Q: What does PBEsol on r²SCAN geometries give for an O vacancy (2.0 Å into the monoclinic ZrO2(010) from the electrode's outer plane; nearest its centre are Zr at 1.9 Å, Zr at 2.0 Å and Ti at 2.1 Å) in a stack of TiN(001)/monoclinic ZrO2(010)/TiN(001) capacitor (remark: atoms' shifts narrowly missed their lab check; one small model of the interface; the stack has a lower, rebuilt form; the stack's own moments are left out)?
A: The initial-state shift in the 3d binding energy of one zirconium atom caused by the defect centered 3.6 Å away is -0.08 eV and the mean defect-induced chemical shift of the titanium 2p binding energy (initial state, 2 atoms at 3.6 Å from the defect centre) is -0.01 eV.

Q: What does PBEsol on HSE06 geometries give for an O vacancy (charge +2; 5.6 Å into the amorphous Hf0.5Zr0.5O2 from the interface; nearest its centre are Zr at 2.0 Å, O at 2.1 Å and O at 2.1 Å) in a stack of amorphous Hf0.5Zr0.5O2 on an amorphous SiO2 substrate (remark: atoms' shifts narrowly missed their lab check; one small model of the interface; includes a wider rearrangement of the stack)?
A: The initial-state shift in the 3d binding energy of one zirconium atom caused by the defect centered 2.0 Å away is 0.43 eV, the initial-state O 1s core-electron binding energy shift (ΔCEBE) induced by the defect on one atom lying 2.1 Å from its centre, the lower in value of 2 classes at that radius is 0.37 eV, the initial-state O 1s core-electron binding energy shift (ΔCEBE) induced by the defect on one atom lying 2.1 Å from its centre, the higher in value of 2 classes at that radius is 0.43 eV, the initial-state shift in the 3d binding energy of one zirconium atom caused by the defect centered 2.2 Å away is 0.47 eV, the initial-state shift in the 1s binding energy of one oxygen atom caused by the defect centered 2.5 Å away is 0.31 eV and the initial-state shift in the 1s binding energy of one oxygen atom caused by the defect centered 2.6 Å away is 0.24 eV.